When 4H-SiC (P63mc) with Mg on 1.56% of the C sites (7.6×10²⁰ cm⁻³) (periodic array of neutral dopants, site beside 4 Si (hexagonal), at the undoped r2SCAN lattice, site symmetry m, no spin-orbit coupling) is calculated with TASK on r2SCAN geometries (remark: not checked against measurements; another form is close in energy, and other methods may prefer it), the computed centre of gravity of the lowest minority-spin impurity band in the gap above the valence-band edge is 1.64 eV, the computed bottom of the lowest minority-spin impurity band in the gap, above the valence band edge is 1.48 eV, the computed top of the lowest minority-spin impurity-derived gap band above Ev is 1.71 eV, the electron filling of the lowest-energy minority-spin impurity band in the bandgap is 100 %, the Mg-projected weight of the lowest spin-minority gap impurity band is 1 % and the proportion of the lowest in-gap impurity band localised on the neighbours of Mg (minority spin) is 30 %.